Simulation summary

GaB3P4 (P-43m), P-42m configuration
functional: PBEsol
energy relative to the P-43m order: 0.000 meV/atom

Al3InP4 (Amm2), Ima2 configuration
functional: MACE-MPA-0 (machine-learned potential)
energy relative to the P-43m order: 10.83 meV/atom